Simulation summary

Task: estimate the r2SCAN meta-GGA result for Bi$_{4}$V$_{2}$O$_{11}$ (Cm).
Answer: theoretical lowest direct bandgap 2.92 eV and theoretical fundamental gap including spin–orbit effects 2.65 eV

Q: What does r2SCAN meta-GGA give for the (101) surface of Ba3Sc2Cr2As2O5 (I4/mmm) (ending in As over Cr)?
A: The workfunction is 2.8 eV.

Q: What does r2SCAN with HSE06 band edges give for interstitial Sb in CaCuSb (P63/mmc) (remark: further charges may be stable)?
A: The E(−/0) - E$_{VBM}$ is 0.01 eV and the E$_{CBM}$ - E(−/0) is 0.29 eV.

Q: What does r2SCAN meta-GGA give for an isolated Cu solute atom in rocksalt TiC (Fm$\bar{3}$m) (remark: it replaces C; with a chemical potential of -0.93 eV for the replaced atom)?
A: The solution enthalpy referenced to the pure solute element is 2.46 eV.

Task: estimate the r2SCAN+rVV10 with HSE06 band edges result for an Al interstitial ($\mathrm{Al_{i}}$) in BaAl$_{2}$Te$_{4}$ (P4/nbm) (remark: further charges may be stable).
Answer: FWHM at 300 K of the luminescence from electron capture by a centre of charge +2 0.40 eV

Q: What does HSE06 hybrid DFT give for Al on Mg's site in MgZnSe2 (Pmn21)?
A: The E(0/+) - E$_{VBM}$ is 2.97 eV and the E$_{CBM}$ - E(0/+) is 0.04 eV.

Task: estimate the HSE06 hybrid DFT result for the Ge–Sn complex ($\mathrm{Ge_{C}}$–$\mathrm{Sn_{C}}$) in C (Fd$\bar{3}$m) (remark: Ge_C–Sn_C(+1) may not be converged; Ge_C–Sn_C(0) may not be converged).
Answer: E(0/+) - E$_{VBM}$ 1.35 eV and E$_{CBM}$ - E(0/+) 3.96 eV

Q: What does r2SCAN with HSE06 band edges give for interstitial H ($\mathrm{H_{i}}$) in defect chalcopyrite ZnGa$_{2}$Se$_{4}$ (in the growth regime where the defect forms most readily)?
A: The midgap formation energy is 1.49 eV.